First-principles data

rhombohedral Al2Zn2MgO6 (R3m, No. 160) | DFT (PBEsol) | low-frequency dielectric constant: 10.1
Li2HgBr4 (I-42m), at 0.5 GPa | DFT (r2SCAN) | low-frequency dielectric constant: 6.5
Li5AuO2Te (P4/mmm) | DFT (PBEsol) (remark: doubtful) | low-frequency dielectric constant: 11.7
monoclinic Li3ClIBr (Cc, No. 9) | DFT (PBEsol) | low-frequency dielectric constant: 5.0
monoclinic ZrHfGe2O8 (Cm, No. 8), at 10 GPa | DFT (PBEsol) | low-frequency dielectric constant: 11.6
tetragonal NbGaCa2O6 (I4/m, No. 87) | DFT (PBEsol) | low-frequency dielectric constant: 43.7
ceria (CeO2) (Fm-3m), -4.5% biaxial strain in the (110) plane, other dimensions held | DFT (r2SCAN) | low-frequency dielectric constant: 21.5 [measured: unstrained CeO2 (Fm-3m): static permittivity = 21]
orthorhombic LuLa3S4F4 (Imm2, No. 44) | DFT (r2SCAN) | low-frequency dielectric constant: 24.3
rhombohedral Bi2Au3K2Cs (R-3m, No. 166) | DFT (PBEsol) (remark: doubtful) | low-frequency dielectric constant: 20.1
orthorhombic Sb2O5 (Fdd2, No. 43), under biaxial strain of +1% in the (001) plane | DFT (PBEsol) | low-frequency dielectric constant: 10.3 [measured: Sb2O5 (phase not stated): static permittivity = 20 (anodic passive film on the metal)]
Ga2GeS (I-42d) | DFT (PBEsol) (remark: doubtful) | low-frequency dielectric constant: 17.8
monoclinic Cd2Li2Cs2Te3Se (C2, No. 5) | r2SCAN+D3(BJ)-ATM | low-frequency dielectric constant: 9.7
orthorhombic AgNa2RbO2 (Pnnm, No. 58) | DFT (PBEsol) | low-frequency dielectric constant: 9.5
triclinic Cs2SeSO5 (P1, No. 1) | DFT (r2SCAN) | low-frequency dielectric constant: 5.7
hexagonal ZnCaOTe (P6_3mc, No. 186) | DFT (PBEsol) | low-frequency dielectric constant: 13.5
cubic NbScSr2O6 (Fm-3m, No. 225) | DFT (PBEsol) | low-frequency dielectric constant: 235.3
monoclinic AuBS2 (P2_1, No. 4) | DFT (PBEsol) (remark: doubtful) | low-frequency dielectric constant: 14.1
chalcopyrite MgSiP2 | DFT (r2SCAN) | low-frequency dielectric constant: 10.1
triclinic Ga2MgS3Te (P1, No. 1) | DFT (PBEsol) | low-frequency dielectric constant: 9.6
tetragonal InCd2AgS4 (I-42m, No. 121) | r2SCAN+D3(BJ)-ATM (remark: doubtful) | low-frequency dielectric constant: 9.2
Rb5Na3S4 (Pm) | DFT (PBEsol) | low-frequency dielectric constant: 9.4
orthorhombic AgRb3Cs2O2Te (Pmm2, No. 25) | GAM (remark: doubtful) | low-frequency dielectric constant: 8.7
tetragonal GaNaFr2Cl5F (I4mm, No. 107) | r2SCAN+D3(BJ)-ATM | low-frequency dielectric constant: 8.6
RaSe2 (C2/c) | DFT (PBEsol) (remark: doubtful) | low-frequency dielectric constant: 12.9
rhombohedral PdSrH6 (R-3m, No. 166) | DFT (r2SCAN) | low-frequency dielectric constant: 12.6
rhombohedral TaRb3SeTe3 (R3m, No. 160) | DFT (r2SCAN) | low-frequency dielectric constant: 8.1
Au3NbTe4 (P-43m), -3% biaxial strain in the (110) plane | DFT (r2SCAN) | low-frequency dielectric constant: 11.3
tetragonal Cs2SeI4 (I4/mmm, No. 139) | r2SCAN+D3(BJ) | low-frequency dielectric constant: 6.9
orthorhombic ZrAl4SiO10 (Amm2, No. 38) | DFT (r2SCAN) | low-frequency dielectric constant: 23.5
trigonal ScNa2CsP2O8 (P-3m1, No. 164) | DFT (PBEsol) | low-frequency dielectric constant: 14.6
rhombohedral NbKO3 (R-3, No. 148) | DFT (r2SCAN) | low-frequency dielectric constant: 11.6 [measured: NbKO3 (Amm2): static permittivity = 1000 (component associated with r42)]
orthorhombic Mo2ZrO8, +2% [010] uniaxial strain, lateral dimensions fixed | DFT (r2SCAN) | low-frequency dielectric constant: 11.6